Calculated properties

At the HSE06+D3 level, Ba2Sr2Cu2MgScO5TeSeF (space group P4/nmm) shows a cell volume per atom of 17 Å^3/atom.

According to a search for hops corrected in HSE06 (with a learned potential, which alone relaxed some or all structures), DyPaO4 (space group Fd-3m) (ion: Cu, by: interstitial, directions: 1) has a HSE06 migration barrier of interstitial Cu along the lowest-energy path of 2.74 eV.

At the r2SCAN+rVV10 level, Nb2Pd2Be15 (space group R-3m) shows a formation energy of -0.2 eV atom⁻¹.

According to r2SCAN, TiCu2Ga7 (space group I4/mmm) has a formation energy of -0.2 eV atom⁻¹.